compound	space group	theory	result
tetragonal Rh4Mg	I4/m, No. 87	r2SCAN	L* 89; colour parameter a* 0.00; b* coordinate in CIELAB colour space 2; C* value in CIELAB color space 2
Sr2Pt4Sn3Sb	P-4m2	r2SCAN	reflectance at 450 nm 47 %; reflectance at 550 nm 60 %; reflectance at 633 nm 64 %; reflectance at 650 nm 64 %
monoclinic TcTl2I4Cl2	C2/m, No. 12	r2SCAN+rVV10	energy separation to the next valence band of the same spin 0.08 eV
trigonal MgLiNaSe2	P3m1, No. 156	r2SCAN	average partial charge on sodium by Bader partitioning 0.86 e; average partial charge on lithium by Bader partitioning 0.88 e; average partial charge on magnesium by Bader partitioning 1.64 e; average partial charge on selenium by Bader partitioning -1.69 e
monoclinic Sc6GeSe2S3	C2/m, No. 12	r2SCAN	absorption cross section per particle volume (C_abs/V) for a small sphere immersed in water, 400 to 700 nm 20 μm²/μm³; absorption cross section per particle volume (C_abs/V) for a small sphere immersed in water, 700 to 1350 nm 18 μm²/μm³
monoclinic UCsOBr4	C2/m, No. 12	r2SCAN+rVV10	effective mass of electrons 15.00 mₑ
In3AsSe3	Pmn21	r2SCAN+rVV10	density of states effective mass for electrons 0.11 mₑ; N_C (300 K) 9.2e+17 cm⁻³; energy of the next conduction band above the lowest one 1.09 eV; hole effective mass 0.97 mₑ; hole density-of-states effective mass 1.9 mₑ; valence band effective density of states N_v at 300 K 6.3e+19 cm⁻³
orthorhombic CuSrBaGeSi2	Fmmm, No. 69	r2SCAN	imaginary part of the interband dielectric function at 0.5 eV 14; imaginary part of the interband dielectric function at 0.75 eV 15; imaginary part of the interband dielectric function at 1 eV 13; imaginary part of the interband dielectric function at 1.25 eV 11; imaginary part of the interband dielectric function at 1.5 eV 11; imaginary part of the interband dielectric function at 2 eV 13